Crystal; Space group; Method; Reflectance (λ = 450 nm) [%]; Reflectance (λ = 550 nm) [%]; Reflectance (λ = 633 nm) [%]; Reflectance (λ = 650 nm) [%]
CaAgAu3; Cmcm; DFT-r2SCAN; 54; 59; 67; 68
HfPo; P6_3/mmc; DFT-r2SCAN; 49; 54; 54; 54
Sc6Rh2Au; Immm; DFT-r2SCAN; 48; 54; 56; 56
Ti2FeNi9; P4/mmm; DFT-r2SCAN; 66; 67; 67; 68
Hf6IrTe2; P-62m; DFT-r2SCAN; 51; 52; 57; 58
BaPdZn2; R-3m; DFT-r2SCAN; 44; 59; 61; 62
La2Ru3PtGe4; P-4m2; DFT-r2SCAN; 39; 47; 45; 44
SrNiSi2; R-3m; DFT-r2SCAN; 33; 36; 36; 37
ScHf3Ni4; Pm; DFT-r2SCAN; 49; 55; 55; 54
PdTeSe; Pmn2_1; DFT-r2SCAN; 36; 49; 55; 55
MgIr2Al; P4/mmm; DFT-r2SCAN; 46; 45; 41; 40
WFe2Ir; P4/mmm; DFT-r2SCAN; 58; 63; 63; 63
LaPtAl11; C2/m; DFT-r2SCAN; 74; 77; 78; 78
TaNbFe2; P4/mmm; DFT-r2SCAN; 54; 53; 54; 54
LaNbSi3; P6_3/mmc; DFT-r2SCAN; 49; 49; 50; 50
Li2AgIn; F-43m; DFT-r2SCAN; 59; 89; 92; 92